Simulation summary

rhombohedral IrTe<sub>6</sub>Br<sub>3</sub> (R-3c), -0.75% uniaxial strain parallel to [0001] | rev-vdW-DF2 | hole mass (harmonic mean over directions): 0.664 m_e | energy relative to the unstrained cell: 0.303 meV/atom | uniaxial stress, positive in tension: -0.387 GPa
orthorhombic MoV<sub>2</sub>O<sub>8</sub> (Cmm2), ε<sub>biax</sub> = +2% in the (010) plane, all other strains zero | evGW0@PBEsol | computed smallest direct gap: 2.945 eV